At the RPBE on rescaled r2SCAN geometries level, a freestanding 1.43 nm (11-20) film of Cu2Al3 in P-3m1 (number of atomic layers N = 7) shows an electronic density of states at the Fermi energy, N(EF) of 0.287 states/(eV atom).

At the LDA on PBEsol geometries level, randomly placed I atoms on W sites in W in Im-3m (6.0 per 100 lattice sites) shows an electronic density of states at the Fermi energy, N(EF) of 0.49 states/(eV atom).

According to r2SCAN on PBEsol geometries, randomly placed Ni atoms on Al sites in Ni5Al3 in Cmmm (6.2 per 100 lattice sites, or 17% of the Al sites, begun with parallel moments) (remark: this functional tends to overestimate metals' moments) has an electronic density of states at the Fermi energy, N(EF) of 0.48 states/(eV atom).

According to DFT (PBEsol), a free-standing 1.1 nm thick (110) film of Co in Fm-3m (9 atomic layers) (remark: a lower magnetic state may have been missed) has an electronic density of states at the Fermi energy, N(EF) of 1.18 states/(eV atom).

At the LDA on PBEsol geometries level, randomly distributed substitutional Zr on Ru sites in Ru in P63/mmc (c = 12.0/100 per lattice site) shows an electronic density of states at the Fermi energy, N(EF) of 0.86 states/(eV atom).

At the r2SCAN on rescaled PBEsol geometries level, an isolated [110] nanowire with a diameter of 0.46 nm, made of Ni in Fm-3m (4-atom repeat unit) shows an electronic density of states at the Fermi energy, N(EF) of 0.385 states/(eV atom).

At the DFT (r2SCAN) level, a freestanding 0.68 nm (112) film of NbAs in I41md (6-atomic-layer slab, asymmetric termination, ordered F adsorption on the Nb-terminated top side at a coverage of 3.2 × 10¹⁴ atoms/cm²) (remark: magnetic here, unlike the bulk, perhaps spuriously; functionals differ widely on its moments) shows a Fermi-level DOS normalized per conductor atom of 0.218 states/(eV atom).

According to PBEsol + non-self-consistent spin-orbit coupling on rescaled r2SCAN geometries, a freestanding 3.15 nm (100) film of OsAl in Pm-3m (21 atomic layers, symmetric Al termination) has an electronic density of states at the Fermi energy, N(EF) of 0.541 states/(eV atom).

At the DFT (r2SCAN) level, an isolated [100] nanowire with a diameter of 1.06 nm, made of Os2Al3 in I4/mmm (20 atoms per unit cell, composition Al12Os8) (remark: magnetic here, unlike the bulk, perhaps spuriously; functionals differ widely on its moments) shows an electronic density of states at the Fermi energy, N(EF) of 0.436 states/(eV atom).

According to LDA on PBEsol geometries, randomly distributed substitutional Ag on Al sites in NiAl in Pm-3m (c = 6.1/100 per lattice site, or 12% relative to Al sites only) has an electronic density of states at the Fermi energy, N(EF) of 0.46 states/(eV atom).

At the RPBE on rescaled r2SCAN geometries level, a free-standing 0.92 nm diameter [100] nanowire of Ru2Al3 in I4/mmm (15 atoms per repeat, as Al9Ru6) shows an electronic density of states at the Fermi energy, N(EF) of 0.463 states/(eV atom).

According to RPBE on rescaled r2SCAN geometries, a freestanding 0.85 nm (01-12) film of Pt2Al3 in P-3m1 (number of atomic layers N = 12) has an electronic density of states at the Fermi energy, N(EF) of 0.393 states/(eV atom).